Simulation summary

crystal & symmetry & theory & mean electron effective mass [electron masses] \\
\hline
Al2CO & R-3m & r²SCAN & 0.32 \\